DFT results

- In3GaAl2As6 (Cm, no. 8), point defect Pb_In (site 2 of 3), on 1 of 9 sublattice sites: LDA (remark: doubtful: it includes the strain energy of another functional's geometry) energy of substitution 1.34 eV
- Y8C3NS4 (R-3m, no. 166), point defect Te_S (site 2 of 2), on 1 of 8 sublattice sites: r²SCAN energy of substitution 2.60 eV